Calculated properties

[LAK on r²SCAN geometries] low-density amorphous InGaZnO₄ (5.24 g/cm³), Zn atom (bonded to 4 O; 3.04 Å from the defect) at interstitial H (charge -1; as a hydroxyl; nearest metals Zn at 2.5 Å, In at 2.7 Å, In at 2.9 Å, Zn at 3.0 Å and In at 3.4 Å) (remark: such values missed their lab check; a learned potential made the glass; the structure isn't a minimum in HSE06; it may ionize in a larger cell; metals trap two of the electrons, and in HSE06 such forms are almost never as stable as charge +1): zinc-67 quadrupolar coupling C_Q = 33.0 MHz